Simulation summary

compound, case, functional, remark, result
two-atom system of uncharged Cd and Sb in free space, "lowest electronic state found, relative to the separated-atom limit", scalar-relativistic CCSD(T), not checked against measurements, two-body interaction energy at 2.6 Å separation 0.234 eV; two-body interaction energy at 2.8 Å separation 0.012 eV
two-atom system of uncharged He and Kr in free space, "lowest electronic state found, relative to the separated-atom limit", scalar-relativistic r2SCAN, this method missed its lab check on noble gases' repulsion below 80 eV, two-body interaction energy at 2.2 Å separation 0.492 eV; two-body interaction energy at 2.4 Å separation 0.237 eV; two-body interaction energy at 2.6 Å separation 0.113 eV; two-body interaction energy at 2.8 Å separation 0.053 eV; two-body interaction energy at 3 Å separation 0.025 eV
two-atom system of uncharged Rb and Tc in free space, "lowest electronic state found, relative to the separated-atom limit", scalar-relativistic MP2, not checked against measurements, two-body interaction energy at 0.45 Å separation 3323.4 eV; two-body interaction energy at 0.5 Å separation 2368.1 eV; two-body interaction energy at 0.6 Å separation 1299.6 eV; two-body interaction energy at 0.7 Å separation 777.9 eV; two-body interaction energy at 0.8 Å separation 486.3 eV; two-body interaction energy at 0.9 Å separation 307.1 eV
two-atom system of uncharged Ga and Se in free space, "lowest electronic state found, relative to the separated-atom limit", scalar-relativistic CCSD(T), not checked against measurements, two-body interaction energy at 0.25 Å separation 10695.6 eV; two-body interaction energy at 0.6 Å separation 936.8 eV; two-body interaction energy at 0.7 Å separation 543.7 eV; two-body interaction energy at 0.8 Å separation 304.2 eV; two-body interaction energy at 0.9 Å separation 177.5 eV; two-body interaction energy at 1 Å separation 107.9 eV
isolated neutral Sr–Sr diatomic system, "lowest electronic state found, relative to the separated-atom limit", scalar-relativistic ωB97M-V, not checked against measurements, two-body interaction energy at 2.2 Å separation 5.592 eV; two-body interaction energy at 2.4 Å separation 3.921 eV; two-body interaction energy at 2.6 Å separation 3.046 eV; two-body interaction energy at 2.8 Å separation 2.370 eV; two-body interaction energy at 3 Å separation 1.839 eV; two-body interaction energy at 3.25 Å separation 1.066 eV
an isolated pair of neutral Kr and Pb atoms, "lowest electronic state found, relative to the separate atoms", scalar-relativistic r2SCAN, not checked against measurements, two-body interaction energy at 0.35 Å separation 10078.4 eV; two-body interaction energy at 0.4 Å separation 6967.3 eV; two-body interaction energy at 0.45 Å separation 4908.9 eV; two-body interaction energy at 0.5 Å separation 3501.6 eV; two-body interaction energy at 0.6 Å separation 1906.3 eV; two-body interaction energy at 0.7 Å separation 1121.6 eV
two-atom system of uncharged W and Ir in free space, "lowest electronic state found, relative to the separated-atom limit", scalar-relativistic LDA, not checked against measurements, two-body interaction energy at 1 Å separation 280.8 eV
an isolated pair of neutral Si and Hf atoms, "lowest electronic state found, relative to the separate atoms", scalar-relativistic CCSD(T), "not checked against measurements; lacks spin-orbit coupling, which matters here; less sure, as one determinant describes the pair poorly", two-body interaction energy at 1.6 Å separation 7.410 eV; two-body interaction energy at 2 Å separation -1.413 eV; two-body interaction energy at 2.2 Å separation -2.629 eV
two-atom system of uncharged Sb and Tl in free space, "lowest electronic state found, relative to the separated-atom limit", scalar-relativistic MP2, "not checked against measurements; lacks spin-orbit coupling, which matters here", two-body interaction energy at 1.2 Å separation 145.4 eV; two-body interaction energy at 1.3 Å separation 93.35 eV; two-body interaction energy at 1.4 Å separation 60.22 eV; two-body interaction energy at 1.5 Å separation 38.88 eV; two-body interaction energy at 1.6 Å separation 24.98 eV; two-body interaction energy at 1.8 Å separation 9.842 eV
two-atom system of uncharged Cu and Bi in free space, "lowest electronic state found, relative to the separated-atom limit", scalar-relativistic PBE0, "not checked against measurements; lacks spin-orbit coupling, which matters here", two-body interaction energy at 1.1 Å separation 126.2 eV; two-body interaction energy at 1.2 Å separation 79.31 eV; two-body interaction energy at 1.3 Å separation 50.29 eV; two-body interaction energy at 1.4 Å separation 31.67 eV; two-body interaction energy at 1.5 Å separation 19.66 eV; two-body interaction energy at 1.6 Å separation 11.88 eV
an isolated pair of neutral Cl and Nb atoms, "lowest electronic state found, relative to the separate atoms", scalar-relativistic r2SCAN, not checked against measurements, two-body interaction energy at 0.25 Å separation 7613.8 eV; two-body interaction energy at 0.3 Å separation 4999.9 eV; two-body interaction energy at 0.35 Å separation 3484.1 eV; two-body interaction energy at 0.4 Å separation 2474.8 eV; two-body interaction energy at 0.45 Å separation 1759.3 eV; two-body interaction energy at 0.5 Å separation 1284.6 eV
two-atom system of uncharged Cu and Ba in free space, "lowest electronic state found, relative to the separated-atom limit", scalar-relativistic Hartree-Fock, not checked against measurements, two-body interaction energy at 0.7 Å separation 745.5 eV; two-body interaction energy at 0.8 Å separation 446.5 eV; two-body interaction energy at 0.9 Å separation 268.4 eV; two-body interaction energy at 1 Å separation 164.6 eV; two-body interaction energy at 1.1 Å separation 103.9 eV; two-body interaction energy at 1.2 Å separation 67.26 eV
two-atom system of uncharged P and Ni in free space, "lowest electronic state found, relative to the separated-atom limit", scalar-relativistic r2SCAN, not checked against measurements, two-body interaction energy at 0.2 Å separation 8010.3 eV; two-body interaction energy at 0.25 Å separation 5045.7 eV; two-body interaction energy at 0.3 Å separation 3294.7 eV; two-body interaction energy at 0.35 Å separation 2229.4 eV; two-body interaction energy at 0.4 Å separation 1548.2 eV; two-body interaction energy at 0.45 Å separation 1104.9 eV
two-atom system of uncharged Cu and Lu in free space, "lowest electronic state found, relative to the separated-atom limit", scalar-relativistic r2SCAN, not checked against measurements, two-body interaction energy at 0.35 Å separation 7358.0 eV; two-body interaction energy at 0.4 Å separation 4940.7 eV; two-body interaction energy at 0.45 Å separation 3430.7 eV; two-body interaction energy at 0.5 Å separation 2450.4 eV; two-body interaction energy at 0.6 Å separation 1311.5 eV; two-body interaction energy at 0.7 Å separation 710.5 eV
two-atom system of uncharged Al and Ti in free space, "lowest electronic state found, relative to the separated-atom limit", scalar-relativistic CCSD(T), not checked against measurements, two-body interaction energy at 0.15 Å separation 10034.0 eV; two-body interaction energy at 0.2 Å separation 5738.5 eV; two-body interaction energy at 0.25 Å separation 3617.8 eV; two-body interaction energy at 0.3 Å separation 2472.5 eV; two-body interaction energy at 0.35 Å separation 1731.6 eV; two-body interaction energy at 0.4 Å separation 1210.9 eV
two-atom system of uncharged Co and Ni in free space, "lowest electronic state found, relative to the separated-atom limit", scalar-relativistic PBE0, not checked against measurements, two-body interaction energy at 0.6 Å separation 604.4 eV; two-body interaction energy at 0.7 Å separation 336.1 eV; two-body interaction energy at 0.8 Å separation 197.1 eV; two-body interaction energy at 0.9 Å separation 118.6 eV; two-body interaction energy at 1 Å separation 70.54 eV; two-body interaction energy at 1.1 Å separation 41.40 eV